| Crystal | Space group | System | Method | Remark | Surface formation energy [J/m²] |
|---|---|---|---|---|---|
| Ag2AuIrS4 | Pbam | (100) slab | r2SCAN | - | 0.60 |
| AlGe2Si2As | P3m1 | (10-12) slab | r2SCAN | may be polar | 1.33 |